r²SCAN+rVV10 run on orthorhombic NiSi(011) with a cubic Li(110) overlayer, lattice match 4 finished: W_sep = 2.59 J m⁻², shortest interfacial contact distance = 2.48 Å, Φ(film) − Φ(substrate) = -1.45 eV